First-principles data

N12 run on Cd2PbS3 [Imm2] (remark: doubtful) finished: hole mass (harmonic mean over directions) = 1.367 m_e
PET-OMAD-S (machine-learned potential) run on Al3N2Sb [P3m1] finished: volume = 15 Å³/atom
r²SCAN run on ScTlZr4 [Cmmm] finished: volume = 23 Å³/atom
HSE06 run on L12 Pt3Ag [Pm-3m], -0.8% uniaxial strain along [001] (remark: doubtful) finished: density of states within about 0.2 eV of the Fermi level = 0.640 states/eV per atom
GGA-PBEsol run on HfMoTa2 [P4/mmm] finished: formation energy = 0.0 eV/atom
r²SCAN run on CaCu2O4Si [I-42m] (remark: doubtful) finished: hole mass (harmonic mean over directions) = 2.974 m_e
PET-OMAD-S (machine-learned potential) run on Al2Ru [I4/mmm] (remark: without LO-TO splitting) finished: highest zone-center phonon = 430 cm-1
optB86b-vdW run on AgBa2Si [R3m] finished: density of states within about 0.2 eV of the Fermi level = 0.759 states/eV per atom, mean Fermi velocity = 2.684 10⁵ m/s
PET-OMAD-S (machine-learned potential) run on La3OSn [Pm-3m] finished: shear modulus (Hill average) = 24.93 GPa, Young's modulus (Hill average) = 66.66 GPa, elastic constant C11 = 118.8 GPa, elastic constant C12 = 42.63 GPa, elastic constant C44 = 18.65 GPa, Poisson's ratio (Hill average) = 0.337
PET-MAD-S 1.6 (machine-learned potential) run on CN3NbZr3 [Amm2] finished: formation energy = -1.6 eV/atom
r²SCAN run on Ca6HfS8 [Fm-3m] finished: lattice constant a = 11.30 Å, density = 3.111 g/cm³, mean distance to the nearest neighbour = 2.710 Å, mean distance from S to its 5 nearest neighbours = 2.794 Å
PET-MAD-S 1.6+D3(BJ) (machine-learned potential) run on HgMgP4Si2 [I-4] finished: formation energy = -0.3 eV/atom
r2SCAN+D3(BJ) run on CsNa2NbO4 [I-42m], -2% (001) biaxial strain finished: volume = 17 Å³/atom
GGA-PBEsol run on AgSb [I41/amd] finished: density = 8.820 g/cm³, mean distance to the nearest neighbour = 3.001 Å, lattice constant a = 4.243 Å, lattice constant c = 9.604 Å, mean distance from the Sb site to its 12 nearest neighbours = 3.136 Å
r²SCAN run on HfPd6Sn [Fm-3m] finished: longitudinal speed of sound in a polycrystal = 4.859 km/s, transverse speed of sound in a polycrystal = 2.527 km/s, elastic Debye temperature = 335.0 K
LDA+U run on CdCu2MgO4 [R3m] finished: largest spin moment on one atom = 0.545 μB